Computed values

formula, case, theory, remark, A_iso(¹⁷⁷Hf) [MHz], axial part (A∥ − A_iso)/2 of the ¹⁷⁷Hf hyperfine tensor [MHz]
m-HfO2, "aluminum substitutional on hafnium next to a lanthanum substitutional on hafnium, charge -1, spin 1/2, about C1 symmetry, nucleus: Hf with 7 O at 2.06 to 2.21 Å, 3.06 Å from the atom with the most spin", r²SCAN on HSE06 geometries, this charge is never the stable one; the isotropic part lacks core polarization, -9.86, -0.46